First-principles data

## Sr24Hf5SiO36 (No. 147)
HSE06 hybrid DFT results
computed E_gap with SO coupling: 5.02 eV

## TlAl31N32 (No. 215)
HSE06 hybrid DFT results
computed E_gap with SO coupling: 4.39 eV

## AgCu7Ge8O8N8 (Cm)
r2SCANh results
computed E_gap with SO coupling: 2.02 eV
mass density: 5.34 g/cc
energy above the convex hull of competing phases: 101 meV atom⁻¹

## ScIn17Al6O36 (No. 1)
HSE06 hybrid DFT results
computed E_gap with SO coupling: 3.48 eV

## Ba8HgNi7F32 (No. 1)
r2SCAN+U results
computed E_gap with SO coupling: 3.87 eV

## Cu8CdZn15Al8S32 (No. 82)
B3LYP results
computed E_gap with SO coupling: 3.06 eV
mass density: 3.64 g/cc
energy above the convex hull of competing phases: 3 meV atom⁻¹

## Y8ZrTi3Sn4O28 (No. 10)
r2SCANh results
computed E_gap with SO coupling: 4.35 eV
mass density: 5.72 g/cc
energy above the convex hull of competing phases: 16 meV atom⁻¹

## Cu4Al4(SO4)7(SeO4) (No. 8)
r2SCANh results
computed E_gap with SO coupling: 3.43 eV
mass density: 3.24 g/cc
energy above the convex hull of competing phases: 81 meV atom⁻¹